DFT results

Calculations on the ligand-exchange pathway from Mo(CH₂CHCH₂)₄ + AlH₃ to MoH(CH₂CHCH₂)₃ + AlH₂(CH₂CHCH₂) in the gas phase with ωB97X-D3(BJ) yield a distance between the newly bonded Mo and H atoms in the first product of 1.68 angstrom, a Mayer bond index for the Mo-H bond formed in the first product of 0.90, a Hirshfeld atomic charge of molybdenum in product 1 of 0.49 e, a length of the newly formed Al–C bond in the second product of 2.01 angstrom, a MBO(Al–C) for the new bond in the second product of 1.56 and a Hirshfeld charge at the Al center of the second product of 0.39 e.
With ωB97X-D3(BJ), we obtain for the transition state of the gas-phase protolysis MoH2(EtCp)2 + HI → MoH(EtCp)2I + H2 (S = 0 pathway) a bond-breaking Mo···H distance of 2.39 angstrom, a Mayer bond order of the scissile molybdenum–hydrogen bond of 0.19, a bond-breaking H···I distance of 2.59 angstrom, a Mayer bond order of the scissile hydrogen–iodine bond of 0.05, a r_Mo–I (forming bond) of 3.57 angstrom and a Mayer bond index for the forming Mo-I bond of 0.33.